Relaxed structures from a DFT study of a Ga vacancy near the interface of pseudomorphic Al0.25Ga0.75N on GaN(0001)

They can include metastable forms and reference structures, such as a clean host or a free molecule. Learned potentials proposed many of the starting structures, and made any amorphous part.

A periodic cell (Al20Ga139N160, charge +1), relaxed in r2SCAN:
319
Lattice="12.7344 0 0 0 11.0283 0 0 0 25.7721" pbc="T T T"
N -0.001 1.839 0.715
N 3.183 1.837 0.671
N 6.368 1.839 0.714
N 9.552 1.838 0.668
N 1.589 4.593 0.716
N 4.777 4.593 0.715
N 7.958 4.593 0.713
N 11.144 4.594 0.714
N 3.183 7.353 0.716
N 6.368 7.351 0.669
N 9.552 7.353 0.714
N 12.733 7.352 0.671
N 1.592 10.108 0.716
N 4.774 10.107 0.715
N 7.962 10.108 0.714
N 11.141 10.108 0.715
Ga 1.595 0.921 1.339
Ga 4.771 0.921 1.337
Ga 7.966 0.921 1.337
Ga 11.137 0.921 1.34
Ga 3.183 3.669 1.338
Ga 6.368 3.675 1.348
Ga 9.552 3.669 1.338
Ga 1.585 6.435 1.338
Ga 4.781 6.435 1.337
Ga 7.955 6.435 1.336
Ga 11.147 6.435 1.341
Ga 3.183 9.189 1.349
Ga 6.368 9.183 1.336
Ga 12.733 9.183 1.34
Ga 12.733 3.675 1.351
Ga 9.552 9.189 1.35
N 1.59 0.917 3.294
N 4.772 0.916 3.292
N 7.962 0.917 3.292
N 11.139 0.916 3.296
N 3.181 3.671 3.294
N 6.367 3.673 3.299
N 9.551 3.67 3.294
N 12.731 3.673 3.302
N 1.587 6.43 3.293
N 4.776 6.432 3.293
N 7.958 6.43 3.291
N 11.143 6.43 3.297
N 3.181 9.187 3.299
N 6.368 9.185 3.291
N 9.551 9.186 3.302
N 12.732 9.184 3.295
Ga 3.182 1.833 3.927
Ga 6.367 1.832 3.923
Ga 9.55 1.836 3.934
Ga 12.731 1.835 3.93
Ga 1.589 4.592 3.927
Ga 4.774 4.591 3.925
Ga 7.961 4.592 3.926
Ga 11.14 4.591 3.933
Ga 3.179 7.348 3.924
Ga 6.37 7.348 3.927
Ga 9.55 7.347 3.931
Ga 12.733 7.348 3.935
Ga 1.588 10.106 3.927
Ga 4.776 10.103 3.924
Ga 7.959 10.105 3.926
Ga 11.142 10.106 3.931
N 3.181 1.828 5.881
N 6.367 1.829 5.878
N 9.55 1.835 5.889
N 12.731 1.834 5.887
N 1.587 4.59 5.884
N 4.774 4.59 5.882
N 7.96 4.589 5.881
N 11.14 4.589 5.892
N 3.176 7.347 5.879
N 6.373 7.346 5.88
N 9.549 7.345 5.888
N 12.733 7.346 5.891
N 1.587 10.103 5.883
N 4.775 10.098 5.879
N 7.96 10.102 5.882
N 11.141 10.104 5.888
Ga 1.586 0.912 6.514
Ga 4.776 0.907 6.505
Ga 7.959 0.911 6.515
Ga 11.141 0.913 6.521
Ga 3.179 3.667 6.505
Ga 6.371 3.667 6.506
Ga 9.547 3.672 6.526
Ga 12.733 3.671 6.525
Ga 1.59 6.425 6.521
Ga 4.774 6.436 6.498
Ga 7.959 6.422 6.522
Ga 11.14 6.427 6.522
Ga 3.179 9.184 6.513
Ga 6.37 9.183 6.514
Ga 9.549 9.183 6.521
Ga 12.732 9.185 6.521
N 4.773 6.447 8.447
N 1.583 0.91 8.47
N 4.774 0.898 8.457
N 7.959 0.907 8.468
N 11.139 0.912 8.478
N 0 3.671 8.49
N 3.179 3.661 8.461
N 6.368 3.662 8.464
N 9.543 3.672 8.487
N 1.59 6.419 8.485
N 7.957 6.414 8.482
N 11.14 6.427 8.477
N 3.176 9.183 8.471
N 6.372 9.181 8.469
N 9.547 9.18 8.481
N 12.731 9.182 8.479
Ga 4.773 4.607 9.04
Ga 3.186 1.815 9.081
Ga 6.361 1.817 9.09
Ga 9.545 1.83 9.109
Ga 12.729 1.828 9.113
Ga 1.6 4.58 9.114
Ga 7.947 4.58 9.13
Ga 11.136 4.592 9.115
Ga 3.182 7.347 9.1
Ga 6.37 7.344 9.102
Ga 9.547 7.339 9.115
Ga 12.73 7.345 9.109
Ga 1.587 10.104 9.108
Ga 4.776 10.091 9.098
Ga 7.957 10.102 9.113
Ga 11.138 10.102 9.113
N 3.196 1.806 11.031
N 6.351 1.809 11.044
N 4.768 4.643 10.968
N 9.542 1.829 11.056
N 12.73 1.831 11.075
N 1.627 4.569 11.105
N 7.916 4.562 11.118
N 11.14 4.595 11.069
N 0.004 7.345 11.07
N 3.178 7.346 11.064
N 6.371 7.343 11.053
N 9.547 7.335 11.069
N 1.587 10.111 11.069
N 4.777 10.073 11.05
N 7.955 10.106 11.073
N 11.14 10.104 11.071
Ga 3.264 3.647 11.62
Ga 6.275 3.655 11.636
Ga 1.597 0.924 11.694
Ga 4.775 0.868 11.696
Ga 7.952 0.922 11.698
Ga 11.129 0.918 11.712
Ga 9.538 3.667 11.738
Ga 12.732 3.671 11.684
Ga 1.596 6.426 11.686
Ga 4.779 6.444 11.678
Ga 7.952 6.41 11.745
Ga 11.14 6.431 11.708
Ga 3.178 9.184 11.688
Ga 6.373 9.172 11.705
Ga 9.545 9.178 11.7
Ga 12.733 9.191 11.701
N 3.863 3.401 13.496
N 5.556 3.402 13.468
N 9.706 3.547 13.616
N 0.036 3.674 13.641
N 7.93 6.62 13.632
N 3.156 9.176 13.64
N 9.558 9.215 13.649
N 4.744 0.761 13.654
N 11.114 0.934 13.673
N 1.65 0.975 13.662
N 7.952 0.974 13.665
N 1.561 6.476 13.665
N 4.805 6.534 13.658
N 11.185 6.464 13.673
N 0.007 9.18 13.666
N 6.378 9.159 13.665
Al 3.28 1.736 14.267
Ga 0.004 1.833 14.292
Ga 6.279 1.758 14.289
Al 9.533 1.845 14.286
Ga 11.085 4.611 14.292
Ga 9.543 7.347 14.295
Ga 3.171 7.383 14.307
Al 6.391 7.384 14.294
Al 12.712 7.399 14.278
Ga 4.77 10.019 14.306
Ga 1.596 10.13 14.286
Ga 7.955 10.124 14.283
Ga 11.143 10.115 14.295
Ga 1.354 4.758 14.392
Ga 4.838 4.831 14.447
N 3.194 1.846 16.151
N 9.551 1.837 16.176
N 0.003 1.88 16.243
N 6.351 1.881 16.23
N 11.187 4.589 16.243
N 0.009 7.36 16.169
N 6.362 7.368 16.185
N 9.559 7.402 16.249
N 1.626 10.104 16.241
N 7.989 10.104 16.241
N 11.117 10.097 16.247
N 1.568 4.588 16.257
N 4.806 4.623 16.316
N 3.184 7.398 16.258
N 4.742 10.081 16.26
N 7.922 4.586 16.413
Ga 7.963 0.935 16.849
Ga 9.543 3.68 16.82
Ga 7.958 6.439 16.831
Al 9.551 9.201 16.848
Ga 1.601 0.932 16.851
Ga 4.771 0.914 16.863
Ga 11.133 0.927 16.854
Ga 3.194 3.66 16.859
Al 6.371 3.674 16.857
Al 12.717 3.667 16.866
Ga 11.147 6.447 16.857
Ga 1.59 6.473 16.888
Ga 4.789 6.49 16.916
Ga 0.001 9.197 16.858
Al 3.179 9.203 16.865
Ga 6.376 9.195 16.868
N 0.004 3.683 18.742
N 3.179 9.196 18.749
N 9.552 9.201 18.738
N 1.628 0.947 18.803
N 4.74 0.941 18.809
N 7.989 0.947 18.803
N 11.114 0.943 18.807
N 3.181 3.643 18.803
N 9.561 3.643 18.806
N 6.356 3.673 18.754
N 1.56 6.458 18.822
N 4.807 6.47 18.845
N 7.927 6.47 18.816
N 11.179 6.461 18.809
N 0.003 9.158 18.809
N 6.369 9.163 18.818
Ga 0.001 1.848 19.419
Al 3.184 1.842 19.419
Ga 6.368 1.843 19.424
Al 9.553 1.843 19.408
Ga 1.586 4.595 19.427
Ga 4.779 4.599 19.426
Ga 7.958 4.6 19.397
Ga 11.147 4.6 19.416
Ga 3.18 7.373 19.443
Al 6.375 7.367 19.43
Ga 9.552 7.37 19.415
Al 12.731 7.361 19.423
Ga 1.596 10.116 19.423
Ga 4.769 10.11 19.425
Ga 7.969 10.116 19.419
Ga 11.137 10.112 19.417
N 3.184 1.843 21.303
N 9.552 1.843 21.297
N 0.001 7.357 21.306
N 6.371 7.359 21.313
N 0.002 1.881 21.371
N 6.367 1.878 21.375
N 1.56 4.58 21.375
N 4.807 4.581 21.376
N 7.927 4.581 21.363
N 11.177 4.581 21.37
N 3.182 7.396 21.386
N 9.553 7.396 21.371
N 1.625 10.097 21.374
N 4.742 10.095 21.376
N 7.994 10.097 21.372
N 11.111 10.095 21.371
Ga 1.598 0.928 21.982
Ga 4.768 0.927 21.982
Ga 7.968 0.928 21.979
Ga 11.136 0.927 21.977
Al 0 3.679 21.98
Ga 3.184 3.671 21.984
Al 6.37 3.681 21.976
Ga 9.55 3.673 21.973
Ga 1.583 6.441 21.986
Ga 4.784 6.442 21.984
Ga 7.957 6.438 21.978
Ga 11.149 6.441 21.979
Ga 0 9.188 21.982
Al 3.183 9.198 21.986
Ga 6.37 9.19 21.983
Al 9.552 9.195 21.979
N 1.626 0.942 23.934
N 4.741 0.942 23.934
N 7.995 0.942 23.932
N 11.108 0.941 23.93
N 3.184 3.638 23.935
N 9.551 3.638 23.928
N 0 3.678 23.869
N 6.368 3.678 23.867
N 1.556 6.454 23.937
N 4.811 6.455 23.936
N 7.926 6.454 23.932
N 11.178 6.455 23.932
N 0 9.152 23.934
N 3.183 9.193 23.874
N 6.368 9.153 23.935
N 9.552 9.192 23.869
Ga -0.001 1.844 24.536
Al 3.183 1.839 24.547
Ga 6.368 1.845 24.535
Al 9.552 1.84 24.543
Ga 1.587 4.594 24.538
Ga 4.781 4.594 24.536
Ga 7.957 4.594 24.534
Ga 11.146 4.594 24.535
Al -0.001 7.354 24.546
Ga 3.184 7.358 24.538
Al 6.37 7.353 24.544
Ga 9.552 7.358 24.536
Ga 1.594 10.109 24.538
Ga 4.772 10.109 24.538
Ga 7.965 10.109 24.536
Ga 11.139 10.109 24.536

A periodic cell (Al20Ga139N160, charge +1), relaxed in r2SCAN:
319
Lattice="12.7344 0 0 0 11.0283 0 0 0 25.7721" pbc="T T T"
N -0.001 1.838 0.711
N 3.183 1.836 0.666
N 6.367 1.838 0.711
N 9.55 1.836 0.665
N 1.589 4.592 0.712
N 4.777 4.592 0.711
N 7.957 4.592 0.71
N 11.143 4.592 0.711
N -0.001 7.35 0.666
N 3.183 7.352 0.712
N 6.367 7.35 0.665
N 9.55 7.352 0.711
N 1.593 10.106 0.712
N 4.773 10.106 0.712
N 7.96 10.107 0.71
N 11.14 10.107 0.711
Ga 1.596 0.92 1.335
Ga 4.77 0.92 1.335
Ga 7.964 0.92 1.334
Ga 11.137 0.92 1.335
Ga -0.001 3.674 1.347
Ga 3.183 3.668 1.335
Ga 6.367 3.674 1.346
Ga 9.55 3.668 1.334
Ga 1.586 6.434 1.335
Ga 4.78 6.434 1.335
Ga 7.953 6.434 1.334
Ga 11.147 6.434 1.335
Ga -0.001 9.182 1.335
Ga 3.183 9.188 1.347
Ga 6.367 9.182 1.334
Ga 9.55 9.188 1.345
N 1.593 0.918 3.292
N 4.773 0.917 3.292
N 7.96 0.917 3.291
N 11.14 0.918 3.292
N -0.001 3.674 3.299
N 3.183 3.671 3.292
N 6.366 3.673 3.298
N 9.55 3.671 3.291
N 1.589 6.432 3.292
N 4.776 6.431 3.292
N 7.956 6.432 3.29
N 11.144 6.432 3.291
N -0.001 9.186 3.292
N 3.183 9.188 3.3
N 6.366 9.185 3.291
N 9.55 9.188 3.298
Ga -0.001 1.834 3.928
Ga 3.183 1.835 3.932
Ga 6.366 1.834 3.927
Ga 9.55 1.835 3.931
Ga 1.592 4.593 3.928
Ga 4.774 4.593 3.927
Ga 7.959 4.592 3.926
Ga 11.141 4.593 3.927
Ga 0 7.35 3.93
Ga 3.183 7.348 3.928
Ga 6.367 7.349 3.93
Ga 9.55 7.348 3.926
Ga 1.59 10.107 3.928
Ga 4.776 10.107 3.928
Ga 7.957 10.106 3.927
Ga 11.142 10.107 3.927
N 0 1.835 5.884
N 3.184 1.835 5.887
N 6.367 1.835 5.884
N 9.551 1.835 5.885
N 1.593 4.593 5.885
N 4.776 4.592 5.884
N 7.959 4.592 5.882
N 11.143 4.592 5.883
N 3.184 7.35 5.885
N 6.367 7.349 5.885
N 9.55 7.349 5.883
N 0.001 7.35 5.885
N 1.592 10.107 5.885
N 4.776 10.107 5.885
N 7.958 10.105 5.883
N 11.143 10.106 5.884
Ga 1.592 0.917 6.522
Ga 4.776 0.916 6.521
Ga 7.959 0.914 6.518
Ga 11.144 0.916 6.52
Ga 0.001 3.673 6.519
Ga 3.185 3.674 6.521
Ga 6.368 3.673 6.519
Ga 9.551 3.674 6.518
Ga 1.593 6.431 6.521
Ga 4.775 6.43 6.519
Ga 7.96 6.429 6.518
Ga 11.143 6.431 6.516
Ga 0.001 9.188 6.521
Ga 3.184 9.188 6.521
Ga 6.368 9.187 6.52
Ga 9.551 9.187 6.519
N 1.591 0.918 8.478
N 4.774 0.916 8.476
N 7.957 0.913 8.471
N 11.143 0.916 8.475
N 0.001 3.673 8.477
N 3.184 3.674 8.477
N 6.368 3.674 8.477
N 9.55 3.673 8.473
N 1.592 6.431 8.475
N 4.774 6.432 8.474
N 7.958 6.428 8.474
N 11.143 6.432 8.47
N -0.001 9.189 8.476
N 3.182 9.189 8.479
N 6.366 9.187 8.476
N 9.549 9.187 8.478
Ga 3.183 1.836 9.113
Ga 6.368 1.832 9.111
Ga 9.547 1.833 9.106
Ga 12.732 1.834 9.115
Ga 1.593 4.595 9.113
Ga 4.775 4.595 9.111
Ga 7.96 4.592 9.112
Ga 11.141 4.595 9.107
Ga 3.183 7.349 9.114
Ga 6.367 7.347 9.109
Ga 9.551 7.345 9.109
Ga -0.001 7.351 9.11
Ga 1.59 10.108 9.114
Ga 4.776 10.107 9.115
Ga 7.956 10.105 9.115
Ga 11.142 10.106 9.113
N 3.184 1.839 11.067
N 6.37 1.831 11.062
N 9.545 1.829 11.052
N 12.73 1.834 11.072
N 1.595 4.596 11.069
N 4.774 4.6 11.065
N 7.966 4.592 11.075
N 11.145 4.6 11.057
N 6.365 7.347 11.06
N 9.554 7.344 11.062
N 0.002 7.353 11.063
N 3.183 7.35 11.069
N 1.589 10.112 11.07
N 4.777 10.109 11.07
N 7.955 10.102 11.072
N 11.142 10.107 11.069
Ga 1.593 0.922 11.711
Ga 4.777 0.92 11.712
Ga 7.959 0.914 11.708
Ga 11.134 0.919 11.71
Ga 3.189 3.675 11.71
Ga 6.375 3.674 11.713
Ga 9.555 3.669 11.723
Ga 12.732 3.676 11.696
Ga 1.591 6.435 11.709
Ga 4.777 6.434 11.712
Ga 7.96 6.423 11.732
Ga 11.147 6.434 11.706
Ga 0.001 9.189 11.709
Ga 3.183 9.191 11.699
Ga 6.365 9.181 11.713
Ga 9.548 9.181 11.699
N 9.74 3.53 13.606
N 6.2 3.585 13.601
N 0.018 3.677 13.644
N 7.926 6.65 13.619
N 3.174 9.191 13.645
N 9.556 9.2 13.646
N 1.619 0.94 13.67
N 4.729 0.922 13.669
N 7.982 0.924 13.669
N 11.114 0.92 13.668
N 3.172 3.646 13.668
N 1.559 6.455 13.669
N 4.793 6.459 13.672
N 11.18 6.456 13.668
N 0.004 9.154 13.669
N 6.348 9.165 13.671
Al 3.181 1.841 14.279
Ga 6.371 1.829 14.298
Al 9.539 1.816 14.287
Ga 12.727 1.838 14.287
Ga 1.59 4.612 14.297
Ga 4.782 4.621 14.306
Ga 11.13 4.608 14.295
Ga 9.553 7.338 14.298
Al 0.001 7.355 14.278
Ga 3.175 7.358 14.291
Al 6.346 7.355 14.29
Ga 1.589 10.113 14.29
Ga 4.759 10.108 14.295
Ga 7.949 10.098 14.288
Ga 11.149 10.096 14.297
N 3.177 1.841 16.17
N 9.545 1.829 16.175
N 6.357 1.863 16.247
N 12.729 1.876 16.241
N 1.555 4.582 16.246
N 11.176 4.582 16.245
N 3.177 7.391 16.247
N 6.353 7.359 16.18
N 9.554 7.394 16.248
N 12.732 7.354 16.17
N 1.618 10.094 16.244
N 4.734 10.091 16.248
N 7.984 10.089 16.244
N 11.111 10.09 16.247
N 4.787 4.584 16.251
N 7.918 4.584 16.44
Ga 1.592 0.924 16.85
Al 6.341 3.666 16.827
Ga 9.549 3.668 16.816
Al 12.731 3.676 16.846
Ga 7.948 6.447 16.827
Al 3.176 9.191 16.85
Al 9.547 9.194 16.848
Ga 4.758 0.919 16.852
Ga 7.957 0.92 16.853
Ga 11.135 0.922 16.852
Ga 3.172 3.669 16.854
Ga 1.581 6.44 16.855
Ga 4.773 6.44 16.858
Ga 11.147 6.439 16.854
Ga 6.359 9.189 16.854
Ga 12.733 9.184 16.854
N 6.354 3.672 18.741
N 12.732 3.676 18.736
N 3.177 9.191 18.739
N 9.548 9.193 18.738
N 1.62 0.939 18.805
N 4.735 0.938 18.807
N 7.987 0.936 18.807
N 11.108 0.937 18.806
N 3.176 3.639 18.808
N 9.553 3.637 18.805
N 1.554 6.453 18.809
N 4.801 6.455 18.811
N 7.923 6.464 18.812
N 11.173 6.454 18.808
N 6.36 9.157 18.808
N 12.732 9.152 18.808
Al 3.178 1.839 19.412
Ga 6.362 1.837 19.41
Al 9.548 1.833 19.404
Ga 12.731 1.845 19.412
Ga 1.581 4.593 19.413
Ga 4.77 4.595 19.411
Ga 7.949 4.594 19.392
Ga 11.147 4.593 19.408
Ga 3.176 7.362 19.416
Al 6.359 7.358 19.409
Ga 9.551 7.363 19.411
Al 12.732 7.354 19.413
Ga 1.593 10.108 19.414
Ga 4.762 10.107 19.414
Ga 7.96 10.104 19.413
Ga 11.135 10.106 19.413
N 3.18 1.838 21.3
N 9.548 1.839 21.295
N 6.365 7.352 21.299
N 12.732 7.352 21.3
N 6.364 1.875 21.367
N 12.732 1.876 21.368
N 1.556 4.576 21.369
N 4.805 4.576 21.368
N 7.924 4.577 21.359
N 11.172 4.576 21.366
N 3.18 7.39 21.371
N 9.548 7.39 21.369
N 1.622 10.091 21.37
N 4.739 10.09 21.37
N 7.989 10.091 21.369
N 11.107 10.091 21.369
Ga 1.595 0.922 21.974
Ga 4.764 0.922 21.973
Ga 7.963 0.923 21.97
Ga 11.135 0.923 21.971
Ga 3.179 3.667 21.973
Al 6.366 3.676 21.968
Ga 9.546 3.67 21.969
Al 12.732 3.675 21.973
Ga 1.582 6.436 21.974
Ga 4.778 6.437 21.972
Ga 7.95 6.435 21.969
Ga 11.147 6.437 21.972
Al 3.18 9.19 21.975
Ga 6.364 9.184 21.973
Al 9.549 9.191 21.973
Ga 12.732 9.183 21.974
N 1.624 0.938 23.93
N 4.739 0.938 23.929
N 7.992 0.939 23.927
N 11.105 0.938 23.928
N 3.182 3.635 23.929
N 9.548 3.635 23.926
N 6.366 3.675 23.863
N 12.732 3.675 23.865
N 1.555 6.452 23.93
N 4.809 6.452 23.928
N 7.923 6.451 23.926
N 11.175 6.452 23.928
N 6.365 9.149 23.928
N 12.732 9.149 23.93
N 3.181 9.189 23.867
N 9.549 9.189 23.866
Al 3.182 1.837 24.539
Ga 6.365 1.841 24.529
Al 9.549 1.837 24.538
Ga 12.732 1.841 24.53
Ga 1.586 4.592 24.53
Ga 4.778 4.591 24.529
Ga 7.954 4.591 24.529
Ga 11.144 4.591 24.53
Ga 3.182 7.355 24.531
Al 6.366 7.35 24.538
Ga 9.549 7.355 24.529
Al 12.733 7.351 24.539
Ga 1.593 10.106 24.531
Ga 4.77 10.106 24.53
Ga 7.961 10.105 24.529
Ga 11.137 10.106 24.53

A periodic cell (Al20Ga139N160, charge +2, net moment 1 μB), relaxed in r2SCAN:
319
Lattice="12.7344 0 0 0 11.0283 0 0 0 25.7721" pbc="T T T"
N -0.001 1.839 0.715
N 3.184 1.838 0.671
N 6.367 1.84 0.717
N 9.55 1.838 0.67
N 1.59 4.593 0.716
N 4.777 4.593 0.717
N 7.957 4.593 0.717
N 11.143 4.593 0.715
N -0.001 7.351 0.67
N 3.184 7.353 0.716
N 6.367 7.351 0.671
N 9.55 7.353 0.716
N 1.593 10.108 0.716
N 4.774 10.108 0.716
N 7.96 10.108 0.716
N 11.14 10.108 0.715
Ga 1.596 0.921 1.343
Ga 4.77 0.921 1.344
Ga 7.964 0.921 1.344
Ga 11.137 0.921 1.343
Ga 3.183 3.669 1.344
Ga 9.55 3.669 1.345
Ga 1.586 6.435 1.343
Ga 4.78 6.435 1.344
Ga 7.953 6.435 1.345
Ga 11.147 6.435 1.343
Ga -0.001 9.183 1.343
Ga 6.367 9.183 1.343
Ga -0.001 3.675 1.354
Ga 6.367 3.675 1.357
Ga 3.183 9.19 1.354
Ga 9.55 9.19 1.355
N 1.591 0.919 3.297
N 4.772 0.919 3.3
N 7.958 0.919 3.3
N 11.138 0.919 3.297
N 3.182 3.673 3.3
N 6.365 3.674 3.309
N 9.548 3.673 3.299
N 12.732 3.675 3.304
N 1.588 6.433 3.297
N 4.776 6.432 3.3
N 7.955 6.432 3.299
N 11.142 6.433 3.297
N 3.182 9.189 3.305
N 6.366 9.186 3.298
N 9.549 9.188 3.305
N 12.732 9.187 3.297
Ga 3.18 1.836 3.934
Ga 6.366 1.835 3.935
Ga 9.55 1.836 3.936
Ga 12.731 1.836 3.932
Ga 1.589 4.594 3.931
Ga 4.772 4.594 3.934
Ga 7.958 4.594 3.934
Ga 11.14 4.595 3.932
Ga 3.181 7.35 3.931
Ga 9.55 7.35 3.932
Ga 6.366 7.351 3.935
Ga 12.732 7.351 3.935
Ga 1.588 10.108 3.931
Ga 4.774 10.107 3.931
Ga 7.957 10.107 3.933
Ga 11.141 10.108 3.932
N 3.179 1.835 5.893
N 6.364 1.836 5.898
N 9.548 1.836 5.893
N 12.729 1.836 5.89
N 1.587 4.593 5.89
N 4.772 4.593 5.898
N 7.956 4.593 5.896
N 11.138 4.594 5.89
N 3.18 7.349 5.89
N 9.548 7.349 5.89
N 12.73 7.35 5.891
N 6.365 7.35 5.893
N 1.587 10.107 5.889
N 4.773 10.106 5.891
N 7.956 10.106 5.892
N 11.139 10.107 5.89
Ga 1.584 0.915 6.518
Ga 4.769 0.914 6.514
Ga 7.96 0.914 6.518
Ga 11.139 0.916 6.522
Ga 3.175 3.673 6.514
Ga 6.365 3.675 6.519
Ga 9.55 3.674 6.519
Ga 12.728 3.674 6.521
Ga 1.587 6.431 6.518
Ga 4.772 6.435 6.516
Ga 7.958 6.433 6.519
Ga 11.138 6.43 6.523
Ga 3.178 9.188 6.517
Ga 6.365 9.188 6.521
Ga 9.549 9.186 6.522
Ga 12.73 9.188 6.519
N 1.584 0.916 8.478
N 4.767 0.912 8.482
N 7.959 0.913 8.485
N 11.136 0.917 8.482
N 3.173 3.672 8.481
N 6.364 3.674 8.504
N 9.547 3.673 8.482
N 12.725 3.673 8.484
N 1.586 6.431 8.479
N 4.771 6.435 8.483
N 7.957 6.431 8.482
N 11.136 6.429 8.482
N 3.177 9.188 8.481
N 6.364 9.185 8.483
N 9.547 9.185 8.485
N 12.729 9.188 8.479
Ga 3.171 1.831 9.099
Ga 6.363 1.816 9.076
Ga 9.551 1.839 9.115
Ga 12.726 1.835 9.109
Ga 1.579 4.596 9.105
Ga 4.754 4.601 9.075
Ga 7.974 4.603 9.096
Ga 11.136 4.594 9.119
Ga 6.369 7.349 9.113
Ga 9.549 7.348 9.119
Ga 3.174 7.351 9.104
Ga 12.727 7.351 9.105
Ga 1.583 10.107 9.105
Ga 4.771 10.099 9.104
Ga 7.957 10.1 9.11
Ga 11.139 10.107 9.11
N 3.175 1.833 11.063
N 6.359 1.82 11.083
N 9.543 1.843 11.073
N 12.726 1.834 11.072
N 1.585 4.595 11.07
N 4.755 4.596 11.082
N 7.955 4.593 11.095
N 11.123 4.594 11.079
N 3.18 7.345 11.07
N 6.369 7.343 11.072
N 9.541 7.338 11.078
N 12.73 7.35 11.065
N 1.585 10.108 11.068
N 4.774 10.104 11.07
N 7.952 10.105 11.076
N 11.139 10.108 11.071
Ga 6.36 3.672 11.475
Ga 1.578 0.914 11.698
Ga 4.75 0.906 11.686
Ga 7.974 0.909 11.692
Ga 11.134 0.917 11.703
Ga 3.157 3.663 11.686
Ga 12.718 3.675 11.69
Ga 1.582 6.434 11.696
Ga 4.776 6.449 11.69
Ga 11.14 6.432 11.703
Ga 3.174 9.188 11.681
Ga 6.365 9.181 11.7
Ga 9.551 9.18 11.692
Ga 12.729 9.185 11.698
Ga 9.539 3.676 11.764
Ga 7.956 6.423 11.763
N 0.007 3.678 13.644
N 3.18 9.188 13.637
N 9.559 9.198 13.646
N 1.621 0.936 13.665
N 4.731 0.94 13.658
N 7.982 0.945 13.665
N 11.113 0.924 13.671
N 3.182 3.634 13.657
N 9.624 3.595 13.682
N 4.813 6.439 13.663
N 1.565 6.452 13.665
N 7.928 6.541 13.678
N 11.184 6.456 13.671
N 0.005 9.152 13.665
N 6.353 9.163 13.671
Ga 6.357 1.722 14.295
Al 3.167 1.833 14.269
Al 9.56 1.84 14.262
Ga 12.727 1.84 14.272
Ga 1.569 4.606 14.276
Ga 4.675 4.643 14.294
Ga 11.127 4.603 14.262
Ga 9.552 7.336 14.26
Al 0.001 7.355 14.265
Ga 3.168 7.361 14.28
Al 6.377 7.352 14.261
Ga 1.585 10.11 14.277
Ga 4.763 10.09 14.276
Ga 7.964 10.083 14.274
Ga 11.152 10.104 14.272
N 7.815 4.502 14.752
N 7.911 4.556 15.956
N 3.182 1.84 16.16
N 9.55 1.825 16.165
N 0.002 1.879 16.236
N 6.365 1.864 16.217
N 1.571 4.585 16.232
N 4.803 4.581 16.216
N 11.194 4.592 16.235
N 0.008 7.353 16.164
N 3.19 7.387 16.235
N 6.358 7.356 16.164
N 9.574 7.397 16.235
N 1.626 10.092 16.236
N 4.739 10.092 16.233
N 7.992 10.091 16.236
N 11.124 10.09 16.235
Ga 1.592 0.916 16.848
Al 0.028 3.676 16.841
Al 3.177 9.19 16.846
Al 9.571 9.213 16.842
Ga 4.736 0.903 16.855
Ga 7.978 0.908 16.86
Ga 11.167 0.899 16.85
Al 6.24 3.6 16.857
Ga 9.739 3.571 16.884
Ga 3.155 3.657 16.854
Ga 1.589 6.443 16.852
Ga 11.17 6.448 16.858
Ga 4.774 6.455 16.861
Ga 7.965 6.648 16.885
Ga 0.01 9.181 16.85
Ga 6.357 9.213 16.853
N 0.004 3.678 18.728
N 6.381 3.682 18.695
N 3.187 9.191 18.731
N 9.552 9.191 18.728
N 1.629 0.94 18.798
N 4.748 0.942 18.795
N 7.991 0.938 18.798
N 11.111 0.941 18.798
N 3.192 3.639 18.795
N 9.549 3.642 18.779
N 4.81 6.45 18.798
N 7.929 6.446 18.78
N 1.564 6.453 18.801
N 11.182 6.455 18.804
N 0.004 9.154 18.801
N 6.369 9.151 18.798
Ga 0.006 1.846 19.419
Al 3.183 1.838 19.416
Ga 6.372 1.836 19.422
Al 9.553 1.825 19.419
Ga 1.589 4.596 19.421
Ga 4.777 4.599 19.422
Ga 7.958 4.592 19.413
Ga 11.169 4.604 19.426
Al 0.009 7.358 19.418
Ga 3.18 7.364 19.422
Al 6.357 7.356 19.42
Ga 9.572 7.368 19.426
Ga 1.6 10.108 19.419
Ga 4.768 10.104 19.422
Ga 7.968 10.101 19.422
Ga 11.144 10.106 19.42
N 3.187 1.839 21.295
N 9.552 1.841 21.292
N 7.928 4.577 21.348
N 0.003 7.352 21.298
N 6.372 7.351 21.293
N 0.002 1.877 21.365
N 6.37 1.881 21.359
N 1.563 4.576 21.365
N 4.815 4.575 21.36
N 11.176 4.575 21.364
N 3.188 7.39 21.367
N 9.551 7.39 21.364
N 1.628 10.091 21.366
N 4.746 10.092 21.366
N 7.994 10.092 21.365
N 11.111 10.091 21.366
Ga 1.601 0.923 21.983
Ga 4.769 0.924 21.983
Ga 7.968 0.924 21.983
Ga 11.14 0.923 21.982
Al 0.004 3.675 21.982
Ga 3.185 3.667 21.983
Al 6.37 3.677 21.982
Ga 9.553 3.668 21.984
Ga 1.588 6.438 21.984
Ga 4.784 6.438 21.984
Ga 7.954 6.438 21.984
Ga 11.154 6.439 21.985
Ga 0.003 9.184 21.983
Al 3.185 9.191 21.983
Ga 6.369 9.184 21.984
Al 9.553 9.193 21.983
N 1.628 0.94 23.93
N 4.743 0.94 23.929
N 7.994 0.94 23.928
N 11.108 0.94 23.928
N 3.186 3.636 23.929
N 9.55 3.637 23.927
N 0.001 3.677 23.866
N 6.37 3.677 23.864
N 1.559 6.453 23.93
N 4.812 6.452 23.929
N 7.925 6.451 23.928
N 11.178 6.453 23.93
N 6.368 9.149 23.929
N 0.001 9.15 23.93
N 3.185 9.19 23.867
N 9.551 9.19 23.867
Ga 0.001 1.843 24.54
Al 3.185 1.838 24.549
Ga 6.368 1.843 24.542
Al 9.552 1.838 24.549
Ga 1.589 4.593 24.541
Ga 4.781 4.592 24.542
Ga 7.956 4.592 24.544
Ga 11.148 4.593 24.541
Al 0.001 7.353 24.549
Ga 3.185 7.357 24.541
Al 6.368 7.351 24.549
Ga 9.552 7.357 24.542
Ga 1.597 10.107 24.541
Ga 4.772 10.107 24.541
Ga 7.964 10.107 24.541
Ga 11.139 10.107 24.541
